Q: What does r2SCAN+rVV10 give for the reaction Ga(C2H5)* + 2 F* → Ga vacancy + GaF2(C2H5)(g) at a top Ga atom (originally bonded to 3 F and 2 O) on surface-fluorinated β-Ga₂O₃(010), 11.6 F nm⁻² (1.37 nm² slab cell) (remark: not checked against measurements; the surface is metastable, as it has a lower form)?
A: The desorption energy of the etch product is 4.52 eV.

Task: estimate the HSE06-D3(BJ)//r2SCAN+rVV10 result for the reaction Al(NMe2)3* → Al vacancy + Al(NMe2)3(g) at a top Al atom (originally bonded to 3 O and 3 F) on fluorinated α-Al2O3(0001), with 15.3 F per nm² (1.37 nm² cell) (remark: not checked against measurements; the last uptake includes an O atom's return to its site).
Answer: desorption energy of the etch product 1.20 eV

Task: estimate the RPBE//r2SCAN+rVV10 result for the reaction Hf(SCH3)2* + 2 Cl* → Hf vacancy + HfCl2(SCH3)2(g) at a top Hf atom (originally bonded to 4 O and 3 Cl) on chlorinated monoclinic HfO2(-111), with 9.2 Cl per nm² (1.31 nm² cell) (remark: not checked against measurements; includes the strain of a crowded layer; may include a rearrangement of the surface).
Answer: desorption energy of the etch product -0.26 eV

Q: What does HSE06-D3(BJ)//r2SCAN+rVV10 give for the reaction GaCl3* → GaCl3(g) at the added Ga atom (originally bonded to 6 F) on GaF3(01-12) with one added GaF3 unit (2.01 nm² cell) (remark: not checked against measurements)?
A: The desorption energy of the etch product is 1.98 eV.